Q: What does LDA on r2SCAN+rVV10 geometries give for a freestanding (-111)-oriented monoclinic ZrO2 (P21/c) thin film with a thickness of 6 cation layers (bare film, 1 Zr replaced by Al and 1 O replaced by F per 44 Å², dopants one cation layer below the surface) (remark: not checked against measurements)?
A: The E_sol(Al) per Al, corundum and HF absorbed, monoclinic ZrO2 and H2O expelled is 0.243 eV per Al and the vacuum-level step change ΔΔE_vac (doped minus undoped, dopant side minus opposite side) is 0.04 eV.